[HSE06 hybrid DFT] BiInS2 in C2/m (remark: doubtful: it includes the strain energy of another functional's geometry): E_f = -0.44 eV/atom
[r2SCAN meta-GGA] Ta2NiO6 in P-42_1m: E_f = -2.70 eV/atom
[rev-vdW-DF2] C6H8As2O4S in P2_1/m (remark: doubtful: it includes the strain energy of another functional's geometry): E_f = -0.22 eV/atom
[r2SCAN+rVV10] PtSn2HfS8 in P3m1: E_f = -0.88 eV/atom
[PET-MAD-S 1.6 (machine-learned potential)] Bi2SSe2 in C2/m: E_f = -0.40 eV/atom
[SCAN+rVV10] Sn4InCa in Immm: E_f = -0.29 eV/atom
[MACE-MPA-0 (machine-learned potential)] Ni9MoSb2 in P4/mmm: E_f = -0.08 eV/atom
[r2SCAN meta-GGA] Ca3Cu7MgZn in R-3m, R-3m order with 100% unlike pairs: E_f = -0.11 eV/atom
[DFT (PBEsol)] TcCaF6 in P312: E_f = -2.68 eV/atom
[DFT (PBEsol)] LaInHgSe3 in Cmcm: E_f = -0.92 eV/atom
[RPA@r2SCAN] YIn2AlP4 in I4/mmm: E_f = -0.52 eV/atom
[r2SCAN meta-GGA] MgAgCd2Te4 in Ama2: E_f = -0.50 eV/atom
[MACE-MPA-0 (machine-learned potential)] Hf5Te6Se2 in C2/m: E_f = -0.94 eV/atom
[DFT (PBEsol)] Al3Ga2N3P2 in R3m: E_f = -0.61 eV/atom
[MACE-MPA-0 (machine-learned potential)] Cu4MoTi3 in R-3m: E_f = 0.04 eV/atom
[BEEF-vdW] KPH in P1: E_f = -0.33 eV/atom
[r2SCAN meta-GGA] W5MgSe8 in F-43m: E_f = -0.09 eV/atom
[RPA@r2SCAN] NiMn5 in Amm2: E_f = 0.03 eV/atom
[DFT-LDA] Re6Fe7 in R-3m (remark: doubtful: it includes the strain energy of another functional's geometry): E_f = -0.16 eV/atom
[DFT (PBEsol)] Bi2FeRhO8 in Cmmm (remark: doubtful): E_f = -0.98 eV/atom
[r2SCAN+D3(BJ)] BiSnCu in R-3m: E_f = 0.13 eV/atom
[DFT (PBEsol)] Ca2Cu3Zn in R-3m: E_f = -0.12 eV/atom
[MS0] TiCr2CoSe6 in R3 (remark: doubtful: it includes the strain energy of another functional's geometry): E_f = -0.75 eV/atom
[MACE-MPA-0 (machine-learned potential)] Sb3S3O in P6_3/m: E_f = -0.51 eV/atom